| formula | case | functional | remark | ΔE_ads relative to the clean surface (positive = weaker adsorption) [eV] |
|---|---|---|---|---|
| RhCp(CO)2 adsorbed on Rh(211) precovered with 1.7 (Cp) per nm² | 1.78 nm² surface supercell | RPBE//rev-vdW-DF2 | the same calculation in rev-vdW-DF2 missed its lab check on clean surfaces; the layer rearranges into a higher form than its reference, and a lower one may exist; an adsorbate's ring lies on the surface, and has nearly left its metal; a bond is so stretched that an adsorbate may be little more than its pieces; it may split as it lands; the search may have missed a lower arrangement of the layer | 1.30 |
| Ru(chd)(CO)3 adsorbed on Al-terminated RuAl(100) precovered with 22.3 Ru per nm² | 1.61 nm² cell, chd: 1,3-cyclohexadiene | rev-vdW-DF2 | this method missed its lab check on clean surfaces; the surface itself rearranges; the layer rearranges into a higher form than its reference, and a lower one may exist; an adsorbate's ring lies on the surface, and has nearly left its metal; it may split as it lands; the search may have missed a lower arrangement of the layer; it binds differently on the clean surface | -4.17 |
| NbBr5 adsorbed on Si-terminated NbSi2(10-12) with 13.7 × 10¹⁴ atoms/cm² of predeposited Si | 1.53 nm² surface supercell | rev-vdW-DF2 | this method missed its lab check on clean surfaces; the surface itself rearranges; an adsorbed state may be short-lived; it may split as it lands; the layer has a lower arrangement that the search missed | 0.94 |
| COOH adsorbate on the Ir(211) slab with a pre-existing adlayer of 1.6 Cp rings/nm² | 1.82 nm² surface supercell | RPBE//rev-vdW-DF2 | the same calculation in rev-vdW-DF2 missed its lab check on clean surfaces; the clean surface's cell may differ in width | -0.02 |
| 1,3-CHD on Mo(110) with 1.7 preadsorbed C6H6 per nm² | 1.75 nm² cell, chd: 1,3-cyclohexadiene | optB88-vdW//rev-vdW-DF2 | the same calculation in rev-vdW-DF2 missed its lab check on clean surfaces; the clean surface's cell may differ in width | 0.14 |
| atomic H adsorbed on Si-terminated tetragonal MoSi2(112) precovered with 4.8 H per nm² | 1.65 nm² cell | optB88-vdW//rev-vdW-DF2 | the same calculation in rev-vdW-DF2 missed its lab check on clean surfaces; the clean surface's cell may differ in width | 0.31 |
| Ni(iPr-dad)2 adsorbed on Ni/Si-terminated NiSi(111) precovered with 3.9 Cl per nm² | 1.54 nm² cell, iPr-dad: 1,4-diisopropyl-1,4-diazabutadiene | RPBE//rev-vdW-DF2 | the same calculation in rev-vdW-DF2 missed its lab check on clean surfaces; includes a transfer of charge that depends on the cell, and is probably overstated; the search may have missed a lower arrangement of the layer; it binds differently on the clean surface | -0.63 |
| SiH3SiH2SiH2 on CoSi(100), Co/Si-terminated, precovered with EtCp at 1.9 nm⁻² | 1.56 nm² surface supercell | RPBE//rev-vdW-DF2 | the same calculation in rev-vdW-DF2 missed its lab check on clean surfaces; an adsorbate has partly split; an adsorbed state may be short-lived; the clean surface was searched harder than the layer; the clean surface's cell may differ in width | 0.55 |
| Si3H8 adsorbed on Si-terminated NiSi2(111) precovered with 15.6 Ni per nm² | 1.15 nm² surface supercell | RPBE//rev-vdW-DF2 | the same calculation in rev-vdW-DF2 missed its lab check on clean surfaces; an adsorbate has partly split; it may split as it lands; it binds differently on the clean surface | -2.08 |
| SiH3N(CH3)2 adsorbed on Si-terminated C54-TiSi2(111) precovered with 5.9 I per nm² | 1.36 nm² cell | r2SCAN+rVV10//rev-vdW-DF2 | the same calculation in rev-vdW-DF2 missed its lab check on clean surfaces; an adsorbed state may be short-lived; the layer has a lower arrangement that the search missed; it binds differently on the clean surface | 0.65 |
| SiH3SiH2 on Si/Ru(10-15) at an Si precoverage of 5.9 atoms/nm² | 1.35 nm² surface supercell | r2SCAN+rVV10//rev-vdW-DF2 | the same calculation in rev-vdW-DF2 missed its lab check on clean surfaces; an adsorbate has partly split; an adsorbed state may be short-lived; the clean surface was searched harder than the layer | 0.44 |
| AlH3(N(CH3)3) adsorbed on Al/Rh-terminated RhAl(110) precovered with 15.8 Al per nm² | 1.01 nm² surface supercell | r2SCAN+rVV10//rev-vdW-DF2 | the same calculation in rev-vdW-DF2 missed its lab check on clean surfaces; the surface itself rearranges; an adsorbed state may be short-lived; it may split as it lands | 2.44 |
| SiH3N(CH3)2 adsorbed on Ni-terminated δ-Ni2Si(100) (axes b < a < c) precovered with 5.7 Cl per nm² | 1.05 nm² cell | optB88-vdW//rev-vdW-DF2 | the same calculation in rev-vdW-DF2 missed its lab check on clean surfaces; the layer rearranges into a higher form than its reference, and a lower one may exist; it may split as it lands; an adsorbed state may be short-lived | 0.46 |
| Si3H8 adsorbed on Si-terminated CoSi2(111) carrying 4.0 preadsorbed C5H5 per nm² | 1.49 nm² surface supercell | r2SCAN+rVV10//rev-vdW-DF2 | the same calculation in rev-vdW-DF2 missed its lab check on clean surfaces; the layer has a lower arrangement that the search missed; the clean surface's cell may differ in width | -0.19 |
| SiH3N(CH3)2 adsorbed on Si-terminated TaSi2(10-12) precovered with 7.9 CH3 per nm² | 1.53 nm² cell | optB88-vdW//rev-vdW-DF2 | the same calculation in rev-vdW-DF2 missed its lab check on clean surfaces; the surface itself rearranges; an adsorbed state may be short-lived; it may split as it lands; the layer has a lower arrangement that the search missed; it binds differently on the clean surface | 0.85 |
| SiH3SiHSiH3 adsorbed on Si-terminated MnP-type RhSi(011) (axes b < a < c) precovered with 4.4 PF3 per nm² | 1.58 nm² surface supercell | RPBE//rev-vdW-DF2 | the same calculation in rev-vdW-DF2 missed its lab check on clean surfaces; an adsorbed state may be short-lived; an adsorbate has partly split | 2.50 |
| Al(CH3)3 adsorbed on Al-terminated Al3Ta(110) precovered with 8.6 Cl per nm² | 1.4 nm² surface supercell | rev-vdW-DF2 | this method missed its lab check on clean surfaces; the surface itself rearranges; the layer rearranges into a lower form than its reference; an adsorbed state may be short-lived; the layer has a lower arrangement that the search missed; may include a further rebuilding of the surface; it binds differently on the clean surface | 0.64 |
| SiH2I adsorbed on Si-terminated Mo3Si(110) precovered with 7.4 Br per nm² | 1.35 nm² cell | rev-vdW-DF2 | this method missed its lab check on clean surfaces; the layer rearranges into a higher form than its reference, and a lower one may exist; an adsorbed state may be short-lived | 1.59 |
| SiH4 adsorbed on Si-terminated tetragonal WSi2(112) precovered with 14.5 O per nm² | 1.24 nm² cell | RPBE//rev-vdW-DF2 | the same calculation in rev-vdW-DF2 missed its lab check on clean surfaces; the surface itself rearranges; the layer has a lower arrangement that the search missed; may include a further rebuilding of the surface; it binds differently on the clean surface | 0.04 |